{"formula": "AgZnPS₄", "sg": "I4̄", "case": "conduction electrons", "xc": "HSE06 + SOC", "Seebeck coefficient at 600 K (doping 1e+18 per cm³) [μV/K]": -756, "Seebeck coefficient at 600 K (doping 1e+19 per cm³) [μV/K]": -557, "Seebeck coefficient at 600 K (doping 1e+20 per cm³) [μV/K]": -362, "Seebeck coefficient at 600 K (doping 1e+21 per cm³) [μV/K]": -174}
{"formula": "Cu3NbSe2S2", "sg": "Cmm2", "case": "holes", "xc": "r2SCAN + SOC", "Seebeck coefficient at 600 K (doping 1e+18 per cm³) [μV/K]": 675, "Seebeck coefficient at 600 K (doping 1e+19 per cm³) [μV/K]": 478, "Seebeck coefficient at 600 K (doping 1e+20 per cm³) [μV/K]": 287, "Seebeck coefficient at 600 K (doping 1e+21 per cm³) [μV/K]": 126}